Calculated properties

Formula  Symmetry  Case  Theory  Surface energy σ [J m-2]
(100)-oriented Zr3Ta2C5 surface  C2/m, No. 12  9.3 Å film  r²SCAN  4.28
(010)-oriented Au3In5Sn surface  Imm2, No. 44  13.9 Å film  r²SCAN  0.65